cubic Cu2Se (Fm-3m): theory against experiment

Density: calculated: DFT-LDA 7.529 g/cm³; r2SCAN meta-GGA 7.11 g/cm³ | lab: 6.836 g/cm³ (berzelianite); 6.75 g/cm³ (β, CaF2 type); 6.71 g/cm³ (cubic); 6.84 g/cm³ (cubic C1)
Debye temperature: calculated: r2SCAN meta-GGA 114.8 K; PW91 145.3 K; PET-OMat-S (machine-learned potential) 125.8 K | lab: 235 K (α)